{"compound": "hcp Ru", "method": "r²SCAN", "density of states within about 0.4 eV of the Fermi level [states/eV per atom]": 0.761}
{"compound": "ordered SnMoS2.5Se1.5", "space_group": "Cm", "method": "r²SCAN+D3(BJ)-ATM", "volume [Å³/atom]": 22.3}
{"compound": "BaCoTaO5", "space_group": "C2/c", "system": "(1 1 0) slab, 10.6 Å film", "method": "HSE", "magnetic moment [μB/atom]": 0.50}
{"compound": "RhCoZnGa", "space_group": "F-43m", "system": "Pb substituting for Ga, 1 in 8", "method": "BEEF-vdW", "substitution energy [eV]": 2.09}
{"compound": "ordered In0.5Al0.5P0.5Sb0.5", "space_group": "Pmc21", "system": "Sn_{Sb} center, 1 in 8", "method": "r²SCAN", "remark": "doubtful", "substitution energy [eV]": 0.90}
{"compound": "HfSnSe2Te2", "space_group": "P-3m1", "system": "neutral Sn_{Se} center, 24-atom cell", "method": "r²SCAN+D3(BJ)", "density of states within about 0.4 eV of the Fermi level [states/eV per atom]": 0.286}
{"compound": "Ca3MgN", "space_group": "Pm-3m", "method": "HISS", "density of states within about 0.4 eV of the Fermi level [states/eV per atom]": 0.470}
{"compound": "VTaC2", "space_group": "P3", "method": "HSE12s+SOC", "density of states within about 0.4 eV of the Fermi level [states/eV per atom]": 0.355}
{"compound": "In2Al5P2As5", "space_group": "Cm", "method": "r²SCAN", "lattice constant a [Å]": 17.65, "lattice constant b [Å]": 4.050, "lattice constant c [Å]": 9.947}
{"compound": "Al2GaB3N6", "space_group": "P31m", "system": "(10-10) surface, 4.3 Å film", "method": "LDA", "ionization potential [eV]": 5.21}
{"compound": "Nb8V", "space_group": "C2/m", "method": "r²SCAN", "lattice constant a [Å]": 10.30, "lattice constant b [Å]": 9.824, "lattice constant c [Å]": 3.265, "density [g/cm³]": 8.378, "mean distance to the nearest neighbour [Å]": 2.782, "mean distance from V to its 8 nearest neighbours [Å]": 2.778}
{"compound": "PtPd2Ni5Ge8", "space_group": "Pm", "method": "r²SCAN+SOC", "density of states within about 0.4 eV of the Fermi level [states/eV per atom]": 0.302}
{"compound": "V4N2PAs", "space_group": "P-6m2", "system": "(11-20) slab, 6.0 Å film", "method": "HSE", "remark": "doubtful: it includes the strain energy of another functional's geometry", "surface energy [J/m2]": 1.62}
{"compound": "Zr4NiBi2", "space_group": "I4/mcm", "system": "(1 0 1) slab, 6.9 Å film", "method": "r²SCAN+rVV10", "work function [eV]": 3.52}
{"compound": "Mg9InSn2", "space_group": "P4/mmm", "system": "Zn_{In} center, 1 in 4", "method": "r²SCAN+SOC", "density of states within about 0.4 eV of the Fermi level [states/eV per atom]": 0.358}
{"compound": "Lu5Si3", "space_group": "P63/mcm", "system": "As_{Si} center, 8.33% As", "method": "HSE", "density of states within about 0.4 eV of the Fermi level [states/eV per atom]": 0.392}
{"compound": "Au12In3Bi", "space_group": "Amm2", "system": "neutral V_{In} center (site 2 of 2), 32-atom cell, from the pure elements", "method": "SCAN+rVV10", "remark": "doubtful: it includes the strain energy of another functional's geometry", "formation energy [eV]": 1.64}
{"compound": "Hf3Pt2Se10", "space_group": "C2/m", "system": "freestanding sheet, 2 layers", "method": "vdW-DF-C09", "electron affinity [eV]": 4.79}
{"compound": "CdHg4Se2Te3", "space_group": "R3m", "system": "(11-20) surface, 9.0 Å film", "method": "GGA-PBEsol", "surface energy [J/m2]": 0.17}
{"compound": "HfZr2Cu", "space_group": "P4/mmm", "method": "r²SCAN", "lattice constant a [Å]": 3.168, "lattice constant c [Å]": 7.967}
{"compound": "Mg2Ag4SnGeSe8", "space_group": "C2", "method": "PBE0", "computed band gap [eV]": 2.11}
{"compound": "Zr2Sb", "space_group": "I4/mmm", "system": "neutral V_{Zr} center (8-fold site), 30-atom cell, Zr-rich", "method": "HSE", "remark": "doubtful: it includes the strain energy of another functional's geometry", "formation energy [eV]": 1.35}
{"compound": "GaAl2P2Sb", "space_group": "Cm", "system": "(0 1 0) slab, 8.0 Å film", "method": "GGA-PBEsol", "ionization potential [eV]": 5.34}
{"compound": "rhombohedral perovskite LaCuO3", "system": "Re_{Cu} center, 1 in 8", "method": "HSE", "remark": "doubtful: a missing or small moment may come from starting with too little spin, or none", "density of states within about 0.4 eV of the Fermi level [states/eV per atom]": 0.120}